Simulation summary

the reaction RuO4* → RuO3* + O* on Ru(0001) precovered with 11.8 Si per nm² (1.02 nm² cell) was studied in harmonic transition-state theory on rev-vdW-DF2 (remark: this method missed its lab check on clean surfaces' barriers; the layer has a lower arrangement that the search missed; the barrier may be too high, as the path starts above the reactants' lowest state; the saddle has no imaginary mode on a rigid slab; the surface itself rearranges; the layer rearranges into a lower form than its reference; may be too fast, as any rise to the separated fragments isn't counted), where its log10 of the probability of reaction per surface impingement from the gas at 300 °C equals 0.0. MoCl4* dissociation to MoCl3* + Cl* on B/Mo(110) with 23.2 B atoms/nm² (simulation cell of 1.12 nm² in the surface plane) was studied in harmonic transition-state theory on RPBE//rev-vdW-DF2 (remark: the barrier may be too low, as DFT didn't follow the whole path; may be too fast, as any rise to the separated fragments isn't counted), where its log10 of the probability of reaction per surface impingement from the gas at 300 °C equals 0.0. the reaction Rh(acac)(cod)* → Rh(cyclo[CH2CH2CHCHCH2CHCHCH])(acac)* + H* on Rh(111) precovered with 10.2 H per nm² (1.57 nm² cell, acac: acetylacetonate, cod: 1,5-cyclooctadiene) was studied in harmonic transition-state theory on optB88-vdW//rev-vdW-DF2 (remark: the same calculation in rev-vdW-DF2 missed its lab check on clean surfaces' barriers; any barrier to entering the layer is left out; may be too fast, as any rise to the separated fragments isn't counted), where its base-10 logarithm of the reaction probability per incident gas molecule at 300 °C, if not blocked by the layer equals 0.0. the surface reaction HCHO_ads → HCO_ads + H_ads on Ir(111) with 3.9 × 10¹⁴ cm⁻² of preadsorbed CH (simulation cell of 1.03 nm² in the surface plane) was studied in harmonic transition-state theory on rev-vdW-DF2 (remark: this method missed its lab check on clean surfaces' barriers; any barrier to entering the layer is left out; the saddle is mainly another motion than the bond's breaking), where its base-10 logarithm of the reaction probability per incident gas molecule at 300 °C, if not blocked by the layer equals 0.0. Within harmonic transition-state theory on RPBE//rev-vdW-DF2, Al(C2H5)3* → Al(C2H5)2* + C2H5* on C2H5-precovered, Al-terminated θ-CuAl2(001) (6.2 C2H5/nm²) (simulation cell of 1.46 nm² in the surface plane) (remark: the surface itself rearranges; the layer rearranges into a higher form than its reference, and a lower one may exist; may be too fast, as any rise to the separated fragments isn't counted) is found to have a base-10 logarithm of the reaction probability per incident gas molecule at 300 °C, if not blocked by the layer of -52.2.